Computed values

GGA-PBEsol gives cubic NbO6Pb2Sc an electron effective mass of 0.27 m_e.
EV93 gives BaNb2O6 (#51) (remark: doubtful: the result may have an error that comes from the set-up or the analysis) an electron effective mass of 0.67 m_e.
GGA-PBEsol gives Se2Si (#14) (fixed SiS2 cell) an electron effective mass of 0.60 m_e.
GGA-PBEsol gives Br2HTl (#140) (under +3% shear between [110] and [001]) an electron effective mass of 0.27 m_e.
HSE predicts that LuMoN3 (Ama2) (remark: doubtful) has an electron effective mass of 1.09 m_e.
HSE06+D3(BJ) predicts that C6H4BCl3N2Te (#12) has an electron effective mass of 1.86 m_e.
PBEsol+D3(BJ) gives C18H10I2N2 (#14) (remark: doubtful) an electron effective mass of 3.61 m_e.
vdW-DF3-opt1 gives CMgZn (#215) an electron effective mass of 0.25 m_e.
r2SCAN+D3(BJ)-ATM predicts that O6ScY3 (#146) (uniaxial strain ∥ [0001]: +1.6%) has an electron effective mass of 1.70 m_e.
LAK predicts that IrO6Sc3 (#148) has an electron effective mass of 2.54 m_e.
rMGGAC gives C6HI2N3O6 (C2) (remark: doubtful) an electron effective mass of 4.42 m_e.
GGA-PBEsol gives Ga3Al4P6As (R3m) an electron effective mass of 0.34 m_e.
MVS predicts that AgAlSe2 (P3m1) has an electron effective mass of 0.36 m_e.
GGA-PBEsol predicts that CdO6TiW (#163) (remark: doubtful) has an electron effective mass of 1.49 m_e.
r²SCAN predicts that AlNbO4 (#13) has an electron effective mass of 1.45 m_e.
rev-vdW-DF2 predicts that Cl4Os (#65) (remark: doubtful: the gap is so narrow that the bands may be inverted) has an electron effective mass of 1.82 m_e.
HSE predicts that Ca2H2O3 (#164) (under uniaxial strain of +1.6% in the [11-20] direction, other dimensions fixed) has an electron effective mass of 0.50 m_e.
HSE predicts that C14H18Br2At2N2 (#2) (under uniaxial strain of +1.5% in the [100] direction, other dimensions fixed) (remark: doubtful) has an electron effective mass of 2.80 m_e.
r2SCAN+D3(BJ) gives N (#2) (under uniaxial strain of +1.5% in the [010] direction, other dimensions fixed) an electron effective mass of 1.33 m_e.
GGA-PBEsol predicts that Al2Cu4In2S6SeTe (#1) (at 1.5 gigapascals) has an electron effective mass of 0.13 m_e.
rSCAN gives Hg3Mg5S7Se (P3m1) (-1% biaxial strain in the (0001) plane) an electron effective mass of 0.20 m_e.
rVV10 predicts that C6H16I2N2Pd (C2/c) (at 4 GPa) (remark: doubtful: the cell isn't fully relaxed) has an electron effective mass of 1.00 m_e.
GGA-PBEsol gives tetragonal CaTiO3 (I4/mcm) (remark: doubtful) an electron effective mass of 0.75 m_e.
GGA-PBEsol predicts that Cl6Mg2Pb (#162) has an electron effective mass of 0.83 m_e.
mBJ gives C18H10Cl2O2S2 (#2) (remark: doubtful) an electron effective mass of 7.13 m_e.
LMBJ gives Cl6Ge2Pb (#12) (uniaxial strain ∥ [100]: -1%) an electron effective mass of 0.68 m_e.
HSE gives RbMg4Sb3 (P4/mmm) (-0.5% uniaxial strain along [001]) an electron effective mass of 0.36 m_e.
GLLB-SC gives Mo2O8Zr (#164) (uniaxial strain ∥ [1-100]: +2%) an electron effective mass of 1.08 m_e.
r2SCAN+rVV10 predicts that Ge3Se2Sn3Te4 (#8) (remark: doubtful) has an electron effective mass of 0.22 m_e.
mBEEF predicts that CdK2O4Ti (#82) (under +3.38% shear between [001] and [110]) has an electron effective mass of 0.73 m_e.
GGA-PBEsol gives Ba2LaO6Ta (#148) (under uniaxial strain of +1.5% in the [1-100] direction, other dimensions fixed) (remark: doubtful) an electron effective mass of 0.82 m_e.
GGA-PBEsol gives LuGaO3 (Pm-3m) an electron effective mass of 0.47 m_e.